Simulation summary

## LaRh2ZnSi (P4/nmm, #129)
r²SCAN results
bulk modulus: 136 GPa

## C4H7KO6 (Cc, #9)
r²SCAN+rVV10 results
elastic constant (C46): -3.7 GPa

## AcMg3Bi3 (R-3, #148)
r²SCAN+rVV10 results
band centre from the valence band top (filled shells, Bi 6p): -1.83 eV

## C12H11Br2HgN3O2 (P-1)
r²SCAN+rVV10 results
electron density of states mass: 4.2 m_e
effective density of conduction states at 300 K: 2.1e+20 per cm³
distance to the next conduction band: 0.02 eV
hole mass: 26 m_e
hole density of states mass: 11 m_e
effective density of valence states at 300 K: 9.8e+20 per cm³